an unsupported 6-cation-layer ZrO$_2$ ($\bar{1}$11) slab cleaved from the monoclinic P21/c phase (2×1 cell, bare, 2 Al on Zr sites and 1 O vacancy per 89 Å² cell, dopants in the outermost cation layer) was studied in one-shot HSE06 on r²SCAN+rVV10 orbitals and geometries (remark: the same calculation in r2SCAN+rVV10 missed its lab check), where its segregation energy relative to the film center (negative = favorable) equals -0.788 eV per Al.
a substrate-free HfO$_2$ film with a thickness of 6 cation layers, cut parallel to the (111) plane of the polar Pca21 crystal (P$_s$ ∥ c, OH⁻-covered positive face and H⁺-covered negative face (1 each), 2 Al on Hf and 1 V_O per 45 Å² cell, dopants in the surface cation layer under the H⁺) was studied in r²SCAN on r²SCAN+rVV10 geometries (remark: the same calculation in r2SCAN+rVV10 missed its lab check; includes a lasting rearrangement of the host; the doped film is only metastable with the dopants in the middle), where its segregation energy relative to the film center (negative = favorable) equals -0.778 eV per Al.